Mg3Y2Sc in P4/mmm by PBEsol+SOC → mean density of states in a window of roughly ±0.2 eV centred on EF 1.289 states/eV per atom